Computed values

With HSE06, we obtain for a neutral Zn vacancy (V_Zn) (site 2 of 2) in a sheet of Zn₂In₂S₅ (36-atom supercell) (remark: doubtful: the moment doesn't fit the electron count, so bands are partly filled on this k-mesh) a theoretical widest gap in the density of states around EF of 0.696 eV, a theoretical occupied-unoccupied gap of 0.000 eV, a net spin magnetic moment per cell of 1 μ_B and a largest local magnetic moment (spin contribution) of 0.494 μ_B.